{"compound": "MgSixGe1−xP2 (x = 0.375)", "space_group": "I-42d", "system": "configurationally random alloy", "method": "HSE06 hybrid DFT", "calculated band gap with spin-orbit coupling [eV]": 2.05, "calculated gap bowing [eV]": 0.06}
{"compound": "Cu2ZnSi0.375Ge0.625S4", "space_group": "Pmn21", "system": "configurationally random alloy", "method": "HSE06 hybrid DFT", "calculated band gap with spin-orbit coupling [eV]": 2.01, "calculated gap bowing [eV]": 0.43}
{"compound": "BaSixGe1−xO3 (x = 0.375)", "space_group": "P212121", "system": "configurationally random alloy", "method": "HSE06 hybrid DFT", "calculated band gap with spin-orbit coupling [eV]": 5.66, "calculated least direct gap [eV]": 5.85, "calculated gap bowing [eV]": 0.73}
{"compound": "MgxZn1−xSiP2 (x = 0.25)", "space_group": "I-42d", "system": "configurationally random alloy", "method": "HSE06 hybrid DFT", "calculated band gap with spin-orbit coupling [eV]": 2.00, "calculated gap bowing [eV]": -0.08}
{"compound": "In2O2.938Se0.062", "space_group": "Ia-3", "system": "random alloy", "method": "HSE06 hybrid DFT", "calculated band gap with spin-orbit coupling [eV]": 1.85}
{"compound": "GaN1−xSbx (x = 0.021)", "space_group": "P63mc", "system": "configurationally random alloy", "method": "HSE06 hybrid DFT", "calculated band gap with spin-orbit coupling [eV]": 2.14}
{"compound": "Sr1.9Ba1.1V2O8", "space_group": "R-3m", "system": "random alloy", "method": "HSE06 hybrid DFT", "remark": "The cell didn't keep the structure that is given, since the atoms of one kind of site moved 0.17 Å together, so its values are those of a distorted form", "calculated band gap with spin-orbit coupling [eV]": 5.32, "calculated least direct gap [eV]": 5.55}
{"compound": "(ScxIn1−x)2Ge2O7 (x = 0.35)", "space_group": "C2/m", "system": "configurationally random alloy", "method": "HSE06 hybrid DFT", "remark": "The cell didn't keep the structure that is given, since the atoms of one kind of site moved 0.09 Å together, so its values are those of a distorted form", "calculated band gap with spin-orbit coupling [eV]": 4.46}
{"compound": "CuAlxGa1−xSe2 (x = 0.25)", "space_group": "I-42d", "system": "configurationally random alloy", "method": "HSE06 hybrid DFT", "calculated band gap with spin-orbit coupling [eV]": 1.51, "calculated gap bowing [eV]": 0.22}
{"compound": "MgTe1−xOx (x = 0.062)", "space_group": "P63mc", "system": "configurationally random alloy", "method": "HSE06 hybrid DFT", "calculated band gap with spin-orbit coupling [eV]": 2.20}
{"compound": "Zr(S1−xOx)2 (x = 0.064)", "space_group": "P-3m1", "system": "configurationally random alloy", "method": "HSE06 hybrid DFT", "calculated band gap with spin-orbit coupling [eV]": 1.82, "least direct gap at the points calculated [eV]": 2.66, "calculated gap bowing [eV]": 2.64}
{"compound": "CuGa(Te1−xSex)2 (x = 0.896)", "space_group": "I-42d", "system": "configurationally random alloy", "method": "HSE06 hybrid DFT", "calculated band gap with spin-orbit coupling [eV]": 1.30, "calculated gap bowing [eV]": 0.68}